Simulation summary

Cs3Co4O8 (Cm) | r2SCAN+U | E_form -1.27 eV atom⁻¹
orthorhombic ReCoSi (Cmcm) | r²SCAN | G 167 GPa | E 427 GPa
orthorhombic VO2 (Pca2_1), transition: Curie | r2SCAN+U fit to orders, Monte Carlo | Curie point from a fit to magnetic orderings 246 K
orthorhombic Li5GeN3 (Imm2) | r²SCAN | calculated band gap Eg 2.29 eV
Ta2S3 (P-31m) | r2SCAN+rVV10 | monolayer ionization potential 5.94 eV | vacuum level difference across the freestanding monolayer 0.00 eV | calculated bandgap difference ΔEg (isolated layer minus bulk crystal) 0.00 eV | net magnetic moment per unit area of a freestanding monolayer 0 μB per nm² | exfoliation energy (E_exf) 26.2 meV/Å²
rhombohedral FeInO3 (R3m) | r2SCAN+U | maximum local moment m_max 3.83 μB | saturation magnetisation μ_0M_s 0.00 T | energy of the lowest non-ferromagnetic order relative to the ferromagnetic state -198 meV per magnetic atom
monoclinic LiAgIn2Po4 (Pc) | HSE | calculated Eg (direct) 0.68 eV
orthorhombic Y2NiMn5O12 (Immm) | r²SCAN | E_form -2.40 eV atom⁻¹
cubic Tm6InSn (Fm-3m) | r²SCAN (remark: 4f moments left out) | maximum local moment m_max 0.36 μB | saturation magnetisation μ_0M_s 0.18 T | abs(P(EF)) 31 % | energy of the lowest non-ferromagnetic order relative to the ferromagnetic state 12 meV per magnetic atom
tetragonal Bi2PdO4 (P4mm) | r2SCAN+rVV10 | magnetic moment 0.00 μB per atom
CaGd2Te2S2 (R-3m) | r2SCAN+D3 | volumetric mass density 5.67 g/cc | decomposition energy ΔEd (compound minus competing phases) -1 meV/atom
tetragonal CsSn (I4_1/a) | r²SCAN | volumetric mass density 3.80 g/cc | decomposition energy ΔEd (compound minus competing phases) 60 meV/atom | cohesive energy of the solid 2.33 eV atom⁻¹